Simulation summary

gaseous SnCl4(NCMe) (name: (acetonitrile)tetrachlorotin) was studied in ωB97M-V//ωB97X-D3(BJ), where its energy change of the cation on relaxation from the neutral geometry equals -1.20 eV and its ΔE for relaxation of the anion from the neutral geometry to a weakly bound fragment complex equals -1.84 eV.

A copper interstitial adjacent to a carbon-on-silicon substitution (Cu_i–C_Si) in alpha-quartz SiO2 in P3_221, #154 (charge +2, C1 symmetry, local vibrational mode: the highest of 2) was studied in PBEsol at r2SCAN's lattice (remark: its lab check passed, but had no case like this), where its harm. freq. equals 1516 cm^-1.